First-principles data

We ran rev-vdW-DF2 on H loss from cyclo[CCCH2CHCHCHCH2CH]* to the surface, giving cyclo[CCCH2CHCHCCH2CH]* + H*, on Rh(111) (remark: not checked against measurements) and found that its reaction energy (each species adsorbed separately) is -0.08 eV.
We ran rev-vdW-DF2 on the reaction Al(N(CH3)2)(Me-amd)* → Al(Me-amd)* + N(CH3)2* on Al-terminated θ-CuAl2(001) (Me-amd: N,N'-dimethylacetamidinate) (remark: this method puts whole depositions too far uphill) and found that its reaction energy (each species adsorbed separately) is 0.12 eV.
When the formation of MoCl4* and NH3* from Mo(NH3)Cl4* on the Mo/N-terminated (001) facet of β-phase Mo2N is calculated with rev-vdW-DF2 (remark: this method puts whole depositions too far uphill; the program warned about an electronic state), the reaction energy (each species adsorbed separately) is -0.12 eV.
We ran rev-vdW-DF2 on the reaction CH3CH(CH3)NCHCHNC(CH)CH3* → CH3CH(CH3)NCCHNC(CH)CH3* + H* on Al/Co-terminated CoAl(110) (remark: not checked against measurements; the program warned about an electronic state) and found that its reaction energy (each species adsorbed separately) is -0.47 eV.
We ran r2SCAN+rVV10//rev-vdW-DF2 on the surface reaction Ti(N(CH3)2)(NH)(ads) → Ti(NH)(ads) + N(CH3)2(ads) on TiN(100) with mixed N/Ti termination (remark: this method puts whole depositions too far uphill) and found that its reaction energy (each species adsorbed separately) is 1.69 eV.
We ran rev-vdW-DF2 on r2SCAN+rVV10 geometries on the reaction Si-N + H2S → Si-SH + H-N of one molecule with one Si-N bond in a-Si3N4 (at one 1.82 Å bond picked for a low transition state, with the attacked Si bonded to 4 N, and the leaving N to 3 Si at angles of 90° and 134° to the bond) (remark: the same calculation in r2SCAN+rVV10 missed its lab check on reaction energies; a learned potential made the glass; other bonds change too) and found that its reaction energy (from the free gas and the empty glass, negative if favourable) is 1.35 eV.
When AlHF2(a) → AlF2(a) + H(a) on the Al-terminated (110) face of Al3Ti is calculated with optB88-vdW//rev-vdW-DF2 (remark: this method puts whole depositions too far uphill), the reaction energy (each species adsorbed separately) is 0.14 eV.
When the reaction cyclo[CH2CH2CH2CH2CH2]* → cyclo[CH2CH2CH2CH2CH]* + H* on Al-terminated γ-TiAl(110) is calculated with RPBE//rev-vdW-DF2 (remark: not checked against measurements), the reaction energy (each species adsorbed separately) is 0.51 eV.
We ran optB88-vdW//rev-vdW-DF2 on CH2NH* decomposition to CH2* + NH* on an Si-terminated PtSi(011) slab with axes labelled so that b < a < c (remark: not checked against measurements; the surface itself rearranges) and found that its reaction energy (each species adsorbed separately) is 0.73 eV.
We ran r2SCAN+rVV10//rev-vdW-DF2 on the reaction Ta((CH3)3CN)(NH3)* → Ta((CH3)3CN)* + NH3* on N-terminated ε-TaN(10-11) (remark: this method puts whole depositions too far uphill) and found that its reaction energy (each species adsorbed separately) is -0.29 eV.
When the reaction HI* + O* → OH* + I* on Co(0001) is calculated with optB88-vdW//rev-vdW-DF2 (remark: not checked against measurements), the reaction energy (each species adsorbed separately) is -1.76 eV.
We ran ωB97M-V//r2SCAN+rVV10 on the reaction Hacac → acac* + H* (by O-H scission; Hacac = acetylacetone (enol)) on amorphous WO3 with 4.1 OH/nm² (model of the native oxide on W) (1.46 nm² cell) (remark: not checked against measurements; one patch of a glass that a learned potential made) and found that its reaction energy (from the separated reactants to the adsorbed products) is -1.26 eV.
We ran RPBE//rev-vdW-DF2 on the reaction SiF2I* → SiFI* + F* on Si-terminated NiSi2(111) (remark: not checked against measurements) and found that its reaction energy (each species adsorbed separately) is 0.13 eV.
We ran rev-vdW-DF2 on Si(CH3)3(OH)* dissociation into Si(CH3)3* and OH* on Ru(0001) (remark: not checked against measurements) and found that its reaction energy (each species adsorbed separately) is 0.01 eV.
When the etch step (*Si)2(*SiH)SiCl + HCl(g) → (*Si)(*SiH)SiCl2 + *SiH (HCl breaking the Si-Si back bond) on Si(100)-(2×1), with one H on each dimer atom (1.18 nm² cell) is calculated with ωB97M-V//r2SCAN+rVV10 (remark: not checked against measurements; other bonds change too), the reaction energy (from the separated reactants to the product) is -0.21 eV.
When the reaction O-H* + SiMe3(NMe2) → O-SiMe3* + HNMe2 (SiMe3(NMe2) = (dimethylamino)trimethylsilane) on non-crystalline HfO2 with 6.7 surface OH groups per square nanometer (1.19 nm² cell) is calculated with rev-vdW-DF2//r2SCAN+rVV10 (remark: not checked against measurements; one patch of a glass that a learned potential made), the reaction energy (from the separated reactants to the adsorbed products) is -0.98 eV.